Computed values

Crystal; Symmetry; Functional; Density of states within about 0.4 eV of the Fermi energy [states/eV per atom]
Ca2Pt3AlSi4; C222; DFT-HSE06; 0.288